According to r2SCAN-D4/SMD//B3LYP-D4 with no outer waters and a literature proton hydration energy, the aqueous half-reaction [MoOCl2(OH)2(H2O)]⁻ + e⁻ ⇌ [MoCl2(OH)4]²⁻ (remark: the same calculation in ωB97M-V/SMD missed its lab check; the method's mean absolute error on like measurements is 0.26 V) has an E° vs SHE of -1.12 V.